DFT results

When the gas-phase ion-pair formation e⁻ + TiCp(NMe2)3 → Ti(NMe2)3⁺ + Cp⁻ + e⁻ is calculated with ωB97M-V//ωB97X-D3(BJ) (remark: not checked against measurements), the thermodynamic threshold energy at 0 K is 7.24 eV.
When a nickel-on-silicon antisite (Ni(Si)) in trinickel silicide (Pm-3m) is calculated with DFT-r2SCAN (remark: it's magnetic in only some functionals), the defect relaxation volume (216-site supercell) is 1.0 Å3, the distance from the point-defect atom to the closest nickel atom is 2.47 Å, the Bader charge of the Ni defect atom is 0.09 e and the local magnetic moment of the Ni defect atom, positive when parallel to the cell's total moment is 0.97 Bohr magnetons.
We ran scalar-relativistic r2SCAN on an isolated Be⁰–Na⁰ atom pair (lowest-energy state found, with respect to the isolated atoms) (remark: not checked against measurements) and found that its energy relative to the separated atoms at R = 2 Å is 0.895 eV, its energy relative to the separated atoms at R = 2.2 Å is 0.199 eV, its energy relative to the separated atoms at R = 2.4 Å is -0.190 eV and its energy relative to the separated atoms at R = 2.6 Å is -0.380 eV.
We ran rev-vdW-DF2 on the reaction cyclo[C(CHC)CHCHCHCH]* + O* → cyclo[C(CC)CHCHCHCH]* + OH* on Mo(110) (remark: not checked against measurements) and found that its surface reaction energy ΔE, each adsorbate in its own cell is 0.92 eV.
We ran RPBE//rev-vdW-DF2 on SiI₃CH₃* → SiI₂CH₃* + I* on Cu(111) (remark: the reactant is unbound in this method, so this means little) and found that its Ea from the adsorbed reactant is 0.18 eV.
We ran LAK on r2SCAN geometries on an O atom (bonded to 4 In at 2.19 to 2.36 Å) in amorphous indium gallium zinc oxide with an atomic ratio of In:Ga:Zn = 10:1:1 (defect-free quenched configuration #3) (remark: such values missed their lab check; a learned potential made the glass) and found that its nuclear quadrupole coupling constant C_Q of ¹⁷O is -1.31 MHz.
We ran PBEsol on r2SCAN+rVV10 geometries on a free-standing (011) film of 4 cation layers cut from polar orthorhombic (Pmn21) HfO2 (indexed on a 3.4 × 5.1 × 3.8 Å cell, bare, faces named by its polarization as cut) (remark: not checked against measurements; the film left that phase as it relaxed, and what it became depends on the search) and found that its slab energy in excess of the bulk crystal divided by the total area of both surfaces is 0.938 J/m^2, its excess energy over the monoclinic bulk crystal (space group P21/c) is 433.1 meV per cation and its vacuum level of the positively polarized surface relative to the negatively polarized surface is 0.00 eV.
We ran DD-PBE0 on HSE06 geometries on an interstitial osmium atom (Osᵢ) in c-silicon (charge 0, spin 1, about Td symmetry, nucleus: Si with 4 Si at 2.35 to 2.36 Å, 5.95 Å from the atom with the most spin, mean of 12 alike) and found that its integrated spin magnetization in the atom's Voronoi volume is 0.008 electrons.
We ran r2SCAN ΔSCF on r2SCAN+rVV10 geometries on a surface Si atom (bonded to O and 2 C, and to O of the adsorbate; 1.3 Å below the adsorbate-free surface's top heavy atom) beside reacted hexafluoroacetylacetone (enol) (turned into C6H5F6O2 (with CH3 from the slab, on Si)) on α-cristobalite SiO₂ (101) with a trimethylsiloxy grafting density of 2.4 nm⁻² and a surface OH density of 2.4 nm⁻² (adsorption density 0.61 nm⁻²) (remark: its lab check passed, but had no case like this; one of several forms of this termination; other products may be lower) and found that its binding energy Eb of the silicon 2p3/2 level with respect to the vacuum level of the surface without adsorbates (calibrated to one measured line) is 106.60 eV, its binding energy offset of the silicon 2p3/2 photoemission peak from the substrate's own peak is -1.24 eV, its Si 2p3/2 core-level shift excluding final-state screening, relative to the same line of the substrate is -0.98 eV and its Si 2p3/2 core-level shift from the substrate line (final-state part only) is -0.26 eV.
We ran r2SCAN+rVV10 on wz-ZnO with Ga and compensating vacancies on 4.17% and 2.08% of the cation lattice sites, respectively (zero pressure, one Zn₄₅Ga₂O₄₈ SQS) and found that its mean Bader net atomic charge on zinc is 1.29 e, its mean Bader net atomic charge on gallium is 1.91 e and its mean Bader net atomic charge on oxygen is -1.29 e.
We ran transition-state theory on rev-vdW-DF2//r2SCAN+rVV10 on the reaction O-H* + Ru(EtCp)2 → O-Ru(EtCp)* + EtCpH (Ru(EtCp)2 = bis(ethylcyclopentadienyl)ruthenium) at a full inhibitor layer of trimethoxy(propyl)silane (bound by Si(nPr)(OMe)3 + H* → SiC5H13O2* + CH4O; 2.3 per nm²), less one molecule per cell, on m-ZrO₂(-111) hydroxylated with 4.5 bridging OH nm⁻² (10 Pa gas pressure, 1.33 nm² cell) (remark: not checked against measurements; with estimated vibrations) and found that its Arrhenius activation energy for reaction from the adsorbed state (250 °C) is 2.97 eV, its log10[k(250 °C)/s⁻¹] for the adsorbed precursor state reacting is -16.1, its log10 of the backward rate constant (s⁻¹) at 250 °C is 8.5 and its log10 of the probability of reaction per gas-surface collision at 250 °C is -25.7.
When the first transition state in the aqueous cleavage of the Hf-O bond of HfF3-OSi(OH)3 (a cluster model of a silicate of Hf) by F⁻ (3 further explicit waters, etchant at 1 mol/L, a path on which the metal first binds the new group; at this point: Hf-F forms) is calculated with B3LYP-D4/C-PCM, the d(Hf–O) for the bond to the leaving group is 2.031 Å, the abs(ν_imag) is 117 cm⁻¹, the interatomic distance r(Hf-F) for the developing bond is 2.825 Å and the entering group–reaction centre–leaving group angle is 77 °.
We ran ωB97M-V//ωB97X-D3(BJ) on gas-phase elimination of atomic oxygen from SOF⁺ yielding SF⁺ (remark: not checked against measurements) and found that its energy of dissociation at 0 K is 5.77 eV.
We ran scalar-relativistic LDA on an isolated Co⁰–Pd⁰ atom pair (lowest-energy state found, with respect to the isolated atoms) (remark: not checked against measurements) and found that its energy relative to the separated atoms at R = 0.3 Å is 7921.9 eV, its energy relative to the separated atoms at R = 0.35 Å is 5319.4 eV, its energy relative to the separated atoms at R = 0.4 Å is 3688.6 eV, its energy relative to the separated atoms at R = 0.45 Å is 2640.0 eV, its energy relative to the separated atoms at R = 0.5 Å is 1939.4 eV and its energy relative to the separated atoms at R = 0.6 Å is 1022.3 eV.
We ran HSE06 on r2SCAN geometries on an In atom (with a share of the trapped electrons; neighbours O at 2.07, 2.22, 2.23, 2.36 and 2.42 Å; nearest metal In at 3.01 Å; 2.06 Å from the defect) at an O vacancy (charge 0; the missing O was bonded to 4 In; nearest metals In at 1.7 Å, In at 1.9 Å, In at 2.1 Å, In at 2.6 Å and Zn at 3.2 Å) in amorphous indium gallium zinc oxide with an atomic ratio of In:Ga:Zn = 5:1:3 (remark: such values missed their lab check, which had only other elements; a learned potential made the glass; it may ionize in a larger cell) and found that its QCC C_Q for In-115 is -284 MHz and its electric-field-gradient (EFG) asymmetry η is 0.86.
We ran LAK ΔSCF on r2SCAN geometries on an O atom (neighbours Zn at 1.97 Å (which has 4 O), Ga at 1.97 Å (5 O), Zn at 2.03 Å (5 O); 3.22 Å from the defect) at an O vacancy holding two H (charge 0; as two H on metals; the missing O was bonded to 2 Ga and 1 Zn; nearest metals Ga at 1.7 Å, Zn at 1.9 Å, Ga at 2.9 Å, Zn at 3.4 Å and Zn at 3.6 Å) in amorphous GaZnO_x (Ga/Zn = 1/5) (remark: not checked against measurements; a learned potential made the glass; includes a lasting rearrangement of the glass) and found that its O 1s core-level shift (CLS) from the mean O binding energy in the pristine film is -0.86 eV.
We ran DFT-r2SCAN on interstitial H in a stack of orthorhombic Hf0.5Zr0.5O2 between TiN(111) electrodes with 5.6 more O per nm² (2.2 Å from the electrode's outer plane at interface 2, 6.3×10¹³ per cm²) (remark: one site in one model; the oxide holds a little charge at the Fermi level; only its sign was checked against measurements) and found that its ΔΦB,n (> 0 when the effective work function increases) is 0.09 eV.
We ran rev-vdW-DF2//r2SCAN+rVV10 on the reaction C2H5O* → C2H5* + O* at a full inhibitor layer of ethanol (bound by EtOH → C2H5O* + ½ H2; 6.7 per nm²) on W(110) (clean surface) (A = 1.48 nm² per cell) (remark: r2SCAN+rVV10 missed its lab check on layers' densities and losses; a lower path may exist) and found that its activation energy Ea is 0.81 eV.
We ran r2SCAN-D4/SMD//B3LYP-D4 with no outer waters on the aqueous conversion of [Cu(CH2N5)(H2O)5]⁺ (octahedral, doublet, ligand bound by 1 ring N) to [Cu(CH2N5)(H2O)4]⁺ (square pyramidal, doublet, ligand bound by 1 ring N) (balanced by liquid water; ligand, in any protonation state: 5-aminotetrazolate) (remark: not checked against measurements) and found that its standard Gibbs energy change (ΔG°, 25 °C) is 1.2 kJ/mol.
When an O atom (bonded to 1 Al at 1.85 Å and 2 Hf at 2.03 to 2.73 Å; 2.0 Å into the amorphous HfO2 from the electrode's outer plane) in a stack of a-HfO₂ between two Ti₃AlC(001) contacts is calculated with LAK ΔSCF on r2SCAN geometries (remark: atoms' shifts narrowly missed their lab check; one small model of the interface; the stack's own moments are left out; the oxide's binding energies are probably too high), the O 1s core-electron binding energy (CEBE) from the Fermi level, with one-line calibration to experiment is 530.17 eV.
We ran ωB97M-V//ωB97X-D3(BJ) on dissociative electron ionisation of an isolated TiO molecule (products: Ti, O⁺, 2 e⁻) (remark: not checked against measurements; a ground state's spin is unsure) and found that its thermodynamic threshold energy at 0 K is 20.29 eV.
We ran r2SCAN+rVV10 on a substrate-free film of 10 cation planes cut parallel to (110) from a halite-type GaN crystal (Fm-3m) (pristine surface) (remark: not checked against measurements; it may have no barrier to the lower form; only metastable; the k-mesh can miss a band edge) and found that its average ionization potential of the two surfaces is 4.95 eV, its χ (mean of both faces) is 4.57 eV and its calculated electronic band gap (counting any surface states) is 0.37 eV.
We ran r2SCAN + T-matrix and Boltzmann transport on Na on Ga's site in ZnInGaO4 (R3m) (ordered model, charge -2, no free-carrier scattering, 1e20 defects/cm³) (remark: this method missed its lab check on dopants that give free carriers; the defect's scattering is probably a little low; the real, disordered material conducts heat much less well) and found that its average rate of phonon scattering by defects at 0.5 THz is 0.026 ns⁻¹, its average rate of phonon scattering by defects at 1 THz is 0.38 ns⁻¹, its average rate of phonon scattering by defects at 1.5 THz is 1.9 ns⁻¹, its average rate of phonon scattering by defects at 2 THz is 11 ns⁻¹, its average rate of phonon scattering by defects at 3 THz is 47 ns⁻¹ and its average rate of phonon scattering by defects at 4 THz is 44 ns⁻¹.
We ran ωB97M-V//ωB97X-D3(BJ) on the gas-phase dissociation InH3(py)⁻ → InH3⁻ + pyridine (py: pyridine) (remark: not checked against measurements) and found that its energy of dissociation at 0 K is 0.87 eV.
When the reaction Mo(NtBu)2(NMe2)2 → Mo(NtBu)2(NMe2)* + NMe2* (Mo(NtBu)2(NMe2)2 = bis(tert-butylimido)bis(dimethylamido)molybdenum) at a full inhibitor layer of 3-hexyne (bound by hexyne → C6H9* + ½ H2; 2.8 per nm²) on clean TiN (100) facet (A = 1.78 nm² per cell) is calculated with optB88-vdW//r2SCAN+rVV10 (remark: not checked against measurements; a product has no bond to the surface, and might desorb; other bonds change too; the inhibitors move aside, over an unknown barrier), the energy change of reaction from isolated reactants to adsorbed products is 0.20 eV.
We ran rev-vdW-DF2 on the conversion of adsorbed AlH₃ and adsorbed CuCl into adsorbed AlH₃Cl and adsorbed Cu on Al-terminated θ-CuAl₂(001) (remark: the saddle is only one stage's, and another may be higher; DFT didn't follow the whole path) and found that its dTS(Cu-Cl), breaking bond is 2.33 Å, its r(Al···Cl) of the newly forming bond in the transition structure is 2.88 Å, its abs(ν_imag) at the TS, rigid slab is 203 cm⁻¹, its net Bader charge on the adsorbate in the activated complex is -1.62 e and its ZPVE correction to the forward barrier height is -0.02 eV.
When CHCHCH* + O* → CHCHC* + OH* on Rh(211) is calculated with r2SCAN+rVV10//rev-vdW-DF2 (remark: the same calculation in rev-vdW-DF2 missed its lab check; the slab's lower magnetic state isn't used), the ETS − EIS, with the reactants adsorbed separately as the initial state is 1.16 eV.
We ran DFT-r2SCAN on vacancy-compensated N-doped tetragonal ZrO₂ (P42/nmc), with N on 3.12% of anion sites and vacancies on 1.56% of O sites (Zr₃₂O₆₁N₂ supercell, zero stress) (remark: not checked against measurements) and found that its one third of the trace of the optical dielectric tensor is 5.18.
We ran rev-vdW-DF2 on Al(acac) adsorbed on Al/Sc-terminated Al3Sc(111) (acac: acetylacetonate) and found that its net charge of the adsorbed species by Bader analysis is -0.39 e, its adsorbate-induced work function change, one adsorbate per 1.16 nm² is -1.17 eV and its highest harmonic vibrational frequency of the adsorbate is 3115 cm⁻¹.
When the gas-phase reaction HfMe → Hf + Me is calculated with CCSD(T)//PBE0-D3(BJ) (remark: not checked against measurements; spin-orbit coupling is treated only roughly), the bond dissociation enthalpy, ΔH_298 is 263.7 kJ/mol.
We ran r2SCAN-D4/SMD//B3LYP-D4 on the aqueous cleavage of the Sc-O bond of Sc(OH)2(H2O)-OSc(OH)2(H2O) (a cluster model of Sc2O3) by H3PO4 (3 further explicit waters, etchant at 1 mol/L, a path on which the metal first binds the new group) (remark: this method missed its lab check; includes the metal's uptake of water; the metal may hold too few waters; forms with a further bridge, which can be much lower, were left out) and found that its reactant-complex free energy at 25 °C, referenced to the free reactants is -102.2 kJ/mol, its free energy of the Sc–O bond-forming transition state TS1 relative to the isolated reactants at 25 °C is -97.8 kJ/mol, its G(intermediate) − G(separated reactants) at 25 °C (bond intact, new non-aqua ligand on the metal) is -151.3 kJ/mol, its free energy of the second transition state (Sc–O bond breaking) relative to the isolated reactants at 25 °C is -102.1 kJ/mol and its Gibbs free energy of the product complex relative to the separated reactants at 25 °C is -108.5 kJ/mol.
We ran transition-state theory on rev-vdW-DF2//r2SCAN+rVV10 on the reaction HfCp(NMe2)3 → C11H22HfN3* + H* (by C-H scission; HfCp(NMe2)3 = (cyclopentadienyl)tris(dimethylamido)hafnium) at a full inhibitor layer of methanesulfonic acid (bound by MeSO3H → CH3SO3* + ½ H2; 5.7 per nm²) on Ru(0001) (clean surface) (10 Pa gas pressure, 1.57 nm² cell) (remark: not checked against measurements; a higher saddle may lie on the way; a product has no bond to the surface, and might desorb; an inhibitor lifts off the surface, over an unknown barrier; includes a rearrangement of the surface; the inhibitors move aside, over an unknown barrier; with estimated vibrations) and found that its log10 of the backward rate constant (s⁻¹) at 250 °C is 0.7.